Simulation summary

According to r²SCAN+rVV10 on rescaled rev-vdW-DF2 geometries, Hf substituting for one Co atom at a depth of 4.1 Å in Al/Co-terminated CoAl(110) (remark: the same calculation in rev-vdW-DF2 missed its lab check on pure metals; the slab may have a lower magnetic state) has a Hf_Co defect formation energy (μ_Hf from solid Hf, μ_Co from ferromagnetic bulk Co) of 2.92 eV.

According to BEEF-vdW on rescaled rev-vdW-DF2 geometries, Pt in place of one Al atom 4.7 Å below the Al(111) surface (remark: the same calculation in rev-vdW-DF2 missed its lab check on pure metals; run without spin, though it may be magnetic) has an energy to replace one aluminum atom with platinum using the elemental solids as reservoirs of -1.77 eV.

According to rev-vdW-DF2, I in place of one N atom 4.8 Å below the N-terminated ε-TaN(10-11) surface (remark: this method missed its lab check on pure metals) has a substitution energy (I taken from gaseous HI minus ½ H2, N returned to gaseous NH3 minus 3/2 H2) of 10.54 eV.

According to rev-vdW-DF2, substitutional C at a top-layer Sc site of the Sc-terminated ScSi(010) surface (axes c < a < b, C relaxes off the site) (remark: this method missed its lab check on pure metals) has a ΔE$_{sub}$ for C replacing Sc, with μ(C) = E(CH$_{4}$, gas) − 2 E(H$_{2}$, gas) and μ(Sc) = E(solid Sc) per atom of 4.54 eV.

According to RPBE on rescaled rev-vdW-DF2 geometries, Ru in place of one Si atom 2.5 Å below the Ni/Si-terminated NiSi(111) surface (axes b < a < c, Ru relaxes off the site) (remark: the same calculation in rev-vdW-DF2 missed its lab check on pure metals; a whole plane shifted sideways, so it may depend on the slab's size) has an energy to replace one silicon atom with ruthenium using the elemental solids as reservoirs of 1.45 eV and an energy of segregation from the corresponding site 4.9 Å deep to this site (negative if favorable) of -0.81 eV.

According to RPBE on rescaled rev-vdW-DF2 geometries, a single Br_Si defect 4.5 Å beneath the Si-terminated CoSi$_{2}$(111) surface (remark: the same calculation in rev-vdW-DF2 missed its lab check on pure metals; the thin clean slab is slightly more stable with its upper planes slid) has a substitution energy of Br for Si (Br referenced to gas-phase HBr minus ½ H$_{2}$, Si to solid Si) of 3.69 eV and an energy of segregation from the corresponding site 6.1 Å deep to this site (negative if favorable) of -0.01 eV.

According to BEEF-vdW on rescaled rev-vdW-DF2 geometries, Sn substituting for one Mo atom at a depth of 4.1 Å in Si-terminated Mo$_{3}$Si(110) (remark: the same calculation in rev-vdW-DF2 missed its lab check on pure metals) has a substitution energy E$_{sub}$ (Sn from solid α-Sn, Mo to solid Mo) of 2.90 eV.

According to RPBE on rescaled rev-vdW-DF2 geometries, the S_Mo defect 4.4 Å below the Mo(110) surface (remark: the same calculation in rev-vdW-DF2 missed its lab check on pure metals) has a S-for-Mo substitutional energy with μ(S) = E(H$_{2}$S, gas) − E(H$_{2}$, gas) and μ(Mo) = E(solid Mo) per atom of 1.65 eV.

At the r²SCAN+rVV10 on rescaled rev-vdW-DF2 geometries level, Hf in place of one Al atom 1.1 Å below the Al-terminated Al3Ta(110) surface (remark: the same calculation in rev-vdW-DF2 missed its lab check on pure metals) shows an energy to replace one aluminum atom with hafnium using the elemental solids as reservoirs of 0.75 eV and an energy of segregation from the corresponding site 4.0 Å deep to this site (negative if favorable) of -0.02 eV.

According to r²SCAN+rVV10 on rescaled rev-vdW-DF2 geometries, C in place of one Ru atom 4.2 Å below the Al/Ru-terminated RuAl(110) surface (C relaxes off the site) (remark: the same calculation in rev-vdW-DF2 missed its lab check on pure metals; the slab may have a lower magnetic state) has a ΔE$_{sub}$ for C replacing Ru, with μ(C) = E(CH$_{4}$, gas) − 2 E(H$_{2}$, gas) and μ(Ru) = E(solid Ru) per atom of 4.34 eV.

According to rev-vdW-DF2, W substituting for one Ir atom at a depth of 4.4 Å in Al/Ir-terminated IrAl(110) (remark: this method missed its lab check on pure metals) has an energy to replace one iridium atom with tungsten using the elemental solids as reservoirs of 2.96 eV.

According to r²SCAN+rVV10 on rescaled rev-vdW-DF2 geometries, W in place of one Si atom 1.9 Å below the Si-terminated PtSi(011) surface (axes b < a < c) (remark: the same calculation in rev-vdW-DF2 missed its lab check on pure metals) has an energy to replace one silicon atom with tungsten using the elemental solids as reservoirs of 3.23 eV and an energy of segregation from the corresponding site 5.1 Å deep to this site (negative if favorable) of -0.59 eV.

At the RPBE on rescaled rev-vdW-DF2 geometries level, the Si_Cu defect 4.1 Å below the Cu(111) surface (remark: the same calculation in rev-vdW-DF2 missed its lab check on pure metals) shows an energy to replace one copper atom with silicon using the elemental solids as reservoirs of -0.23 eV.

According to r²SCAN+rVV10 on rescaled rev-vdW-DF2 geometries, Br substituting for one Sc atom at a depth of 4.9 Å in Al/Sc-terminated Al$_{3}$Sc(111) (Br does not stay on-site when relaxed) (remark: the same calculation in rev-vdW-DF2 missed its lab check on pure metals) has a substitution energy of Br for Sc (Br referenced to gas-phase HBr minus ½ H$_{2}$, Sc to solid Sc) of 5.09 eV.

At the BEEF-vdW on rescaled rev-vdW-DF2 geometries level, a single Sb_Si defect 1.4 Å beneath the Si-terminated NiSi$_{2}$(111) surface (remark: the same calculation in rev-vdW-DF2 missed its lab check on pure metals; metastable, as the impurity lies lower away from the site) shows a formation energy of substitutional Sb at the Si site relative to SbH$_{3}$(g) − 3/2 H$_{2}$(g) and Si(s) of 0.48 eV and an energy of segregation from the corresponding site 4.6 Å deep to this site (negative if favorable) of 0.07 eV.

At the RPBE on rescaled rev-vdW-DF2 geometries level, the Sn_Ru defect 3.0 Å below the Ru(10$\bar{1}$0) surface (remark: the same calculation in rev-vdW-DF2 missed its lab check on pure metals) shows a substitution energy E$_{sub}$ (Sn from solid α-Sn, Ru to solid Ru) of 1.01 eV and an energy of segregation from the corresponding site 4.6 Å deep to this site (negative if favorable) of 0.15 eV.

At the RPBE on rescaled rev-vdW-DF2 geometries level, Sn in place of one Al atom in the top plane of the Al/Rh-terminated RhAl(110) surface (remark: the same calculation in rev-vdW-DF2 missed its lab check on pure metals) shows a substitution energy E$_{sub}$ (Sn from solid α-Sn, Al to solid Al) of 0.03 eV and an energy of segregation from the corresponding site 4.3 Å deep to this site (negative if favorable) of -2.13 eV.

According to RPBE on rescaled rev-vdW-DF2 geometries, the Si-terminated (112) slab of tetragonal MoSi$_{2}$ with Cl substituted at one Si site 4.4 Å below the surface (remark: the same calculation in rev-vdW-DF2 missed its lab check on pure metals) has a substitution energy of Cl for Si (Cl referenced to gas-phase HCl minus ½ H$_{2}$, Si to solid Si) of 4.33 eV.

According to RPBE on rescaled rev-vdW-DF2 geometries, substitutional Ta at the Ti site 4.2 Å below the Al-terminated γ-TiAl(110) surface (indexed on the four-atom unit cell) (remark: the same calculation in rev-vdW-DF2 missed its lab check on pure metals) has an energy to replace one titanium atom with tantalum using the elemental solids as reservoirs of 0.28 eV.

According to BEEF-vdW on rescaled rev-vdW-DF2 geometries, Ru substituting for one Ti atom at a depth of 5.1 Å in Si/Ti-terminated Ti$_{5}$Si$_{3}$(0001) (remark: the same calculation in rev-vdW-DF2 missed its lab check on pure metals) has an energy to replace one titanium atom with ruthenium using the elemental solids as reservoirs of 0.60 eV.

At the RPBE on rescaled rev-vdW-DF2 geometries level, Mo in place of one Si atom 4.2 Å below the Si-terminated MnP-type RhSi(011) surface (axes b < a < c) (remark: the same calculation in rev-vdW-DF2 missed its lab check on pure metals; a whole plane shifted sideways, so it may depend on the slab's size) shows an energy to replace one silicon atom with molybdenum using the elemental solids as reservoirs of 3.25 eV.

At the r²SCAN+rVV10 on rescaled rev-vdW-DF2 geometries level, the Ru_Nb defect 2.2 Å below the Nb(110) surface (remark: the same calculation in rev-vdW-DF2 missed its lab check on pure metals) shows an energy to replace one niobium atom with ruthenium using the elemental solids as reservoirs of -0.83 eV and an energy of segregation from the corresponding site 4.6 Å deep to this site (negative if favorable) of 0.38 eV.

According to RPBE on rescaled rev-vdW-DF2 geometries, B in place of one Si atom in the top plane of the Si/Ti-terminated C54-TiSi2(131) surface (indexed with a < b < c, B off-site after relaxation) (remark: the same calculation in rev-vdW-DF2 missed its lab check on pure metals) has a formation energy of substitutional B at the Si site relative to BH$_{3}$(g) − 3/2 H$_{2}$(g) and Si(s) of 0.01 eV and an energy of segregation from the corresponding site 4.6 Å deep to this site (negative if favorable) of -0.84 eV.

At the BEEF-vdW on rescaled rev-vdW-DF2 geometries level, the Zn_Rh defect 3.7 Å below the Rh(100) surface (remark: the same calculation in rev-vdW-DF2 missed its lab check on pure metals) shows an energy to replace one rhodium atom with zinc using the elemental solids as reservoirs of -0.42 eV.